Simulation summary

Compound; Space group; experimental value; Method; Result
WFe2; Fd-3m; -; DFT-PBE; total magnetic moment per atom 0.81 μB per atom
Zr3Ta2Si3C; P63/mcm; -; DFT-r2SCAN; "ρ 8.47 g/cm³; decomposition energy (negative if stable) -3 meV per atom; crystal binding energy relative to isolated atoms 6.97 eV per atom; N(EF) 0.18 per eV per atom"
NbMnBe; Cmcm; -; DFT-r2SCAN; formation enthalpy -0.12 eV per atom
CsNaCoI4; P21; -; r2SCAN+rVV10; mean atomic volume 39.8 A^3/atom
LiMn3CrO8; R3m; -; r2SCAN+U; total magnetic moment per atom 0.92 μB per atom
Na2S2O7; C2; Na2S2O7 (P-1): density = 2.658 g/cm³; DFT-r2SCAN; "ρ 1.89 g/cm³; decomposition energy (negative if stable) 53 meV per atom; crystal binding energy relative to isolated atoms 4.24 eV per atom"
CsTlLu2Se4; P2/m; -; HSEsol; formation enthalpy -1.67 eV per atom
EuHCl; R-3m; -; DFT-PBE; "ρ 4.18 g/cm³; decomposition energy (negative if stable) 76 meV per atom; crystal binding energy relative to isolated atoms 3.34 eV per atom; N(EF) 0.43 per eV per atom"